First-principles data

When magnesium replacing aluminum paired with oxygen replacing nitrogen at the 180-degree domain wall on (21-30) in wurtzite AlN (an IDB* with a kink every 2½ cells, whose step moves those kinks, charge 0, defect at (0.333, 0.667, 0) and (-0.333, 0.333, 0) of the non-polar parent's cell, one defect per 82 Å² of wall) is calculated with LDA on r2SCAN+rVV10 geometries (remark: not checked against measurements), the highest overall climb for the wall to pass the defect (easier direction) is 1.192 eV, the highest overall climb for the wall to pass the defect (harder direction) is 1.222 eV and the barrier for the same area of wall without the defect is 0.976 eV.
We ran r2SCAN+rVV10 on the Ti-site Mg dopant at a head-to-tail 90° domain wall on the (101) plane of tetragonal PbTiO₃ (charge -2, defect at (0.5, 0.5, 0.5) of the non-polar parent's cell, one defect per 89 Å² of wall) (remark: not checked against measurements; the periodic cell distorts the wall's potential step; uncorrected for its images' field, which can attract the wall; a lower bound) and found that its highest overall climb for the wall to pass the defect (easier direction) is 0.198 eV and its highest overall climb for the wall to pass the defect (harder direction) is 0.199 eV.
We ran LDA on r2SCAN+rVV10 geometries on the Al vacancy complexed with substitutional O on the N site at the 180° (21-30) domain wall in wurtzite AlN (an IDB* with a kink every 2½ cells, whose step moves those kinks, charge -2, defect at (0.333, 0.667, 0) and (-0.333, 0.333, 0) of the non-polar parent's cell, one defect per 82 Å² of wall) (remark: not checked against measurements; uncorrected for its images' field, which can attract the wall) and found that its highest overall climb for the wall to pass the defect (easier direction) is 1.646 eV and its highest overall climb for the wall to pass the defect (harder direction) is 1.735 eV.
We ran r2SCAN on r2SCAN+rVV10 geometries on a vacancy of O at the 180° domain wall on (100) in polar orthorhombic (Pca21) ZrO2 (with the tetragonal pattern kept and the polar layers in register, charge 0, defect at (0.25, 0.75, 0.25) of the non-polar parent's cell, 3-fold O site, one defect per 51 Å² of wall, wall moving with oxygen staying in its cation tetrahedron) (remark: not checked against measurements; the wall slides freely from some places; the fixed cell favours places midway through a step; depends on the cell's width) and found that its highest overall climb for the wall to pass the defect (easier direction) is 0.337 eV and its highest overall climb for the wall to pass the defect (harder direction) is 0.347 eV.